DFT results

Calculations on the (22$\bar{3}$) surface of W$_{3}$Ca$_{2}$O$_{8}$ [Cm, no. 8] (terminated by W2O4 (out of W3Ca2O8), with W3Ca2O8 beneath, from the bulk band edges) with r2SCAN+U yield an ionisation energy of 5.18 eV.

Calculations on the (010) surface of Y3Si5ON9 [Pbcm] (ending in Y over 2 N (out of SiON2) and 2 Y, from the bulk band edges) with r2SCAN meta-GGA yield an ionisation energy of 3.74 eV.